First-principles data

- VAgGa2 (P4/mmm): r²SCAN+D3(BJ)-ATM ρ_0λ along c 17.46 10⁻¹⁶ Ω m²